DFT results

Within DFT-r2SCAN, a neutral titanium-on-tantalum antisite (TiTa) (site 2 of 2) in titanium tantalum niobium carbide TiTa2NbC4 in R3m, rhombohedral (cell size N_atoms = 32) is found to have an average displacement of first-nearest-neighbor atoms away from the defect site of -0.013 Å and a maximum host-atom displacement of 0.016 Å.
Within vdW-DF3-opt2, a (110)-oriented film of MgYPdAu intermetallic (thickness ~12 Å, Zn replacing the outermost Au atoms) is found to have a density of states within about 0.2 eV of the Fermi energy of 0.634 states/eV per atom.